{"compound": "SnZrMoSe6", "space_group": "P3m1, trigonal", "method": "rVV10", "volume [Å³/atom]": 24.7}
{"compound": "Cu2ZnSi2", "space_group": "C2/m, monoclinic", "system": "biaxial ε∥ = -1%, (001) plane", "method": "MACE-MPA-0 (machine-learned potential)", "energy relative to the unstrained cell [meV/atom]": 1.207, "mean in-plane stress, positive in tension [GPa]": -1.299}
{"compound": "Hf2Si6C7Ge", "space_group": "R3m, rhombohedral", "method": "PET-OMAD-S (machine-learned potential)", "remark": "without LO-TO splitting", "top optical phonon [cm-1]": 890}
{"compound": "Ta2Mo3", "space_group": "C2/m, monoclinic", "method": "rev-vdW-DF2", "density of states within about 0.2 eV of the Fermi level [states/eV per atom]": 0.555}
{"compound": "Mo3Si2", "space_group": "P4/mbm, tetragonal", "method": "WC", "density of states within about 0.2 eV of the Fermi level [states/eV per atom]": 0.645}
{"compound": "Ru2NiCu5", "space_group": "P3m1, trigonal", "method": "r2SCAN+rVV10", "calculated band gap [eV]": 0.00}
{"compound": "γ-TiAl", "method": "DFT (LDA)", "lowest optical phonon at the zone centre (negative if imaginary) [cm⁻¹]": 274.2}
{"compound": "AuRh7", "space_group": "Fm-3m", "method": "BLYP", "density of states within about 0.2 eV of the Fermi level [states/eV per atom]": 1.935}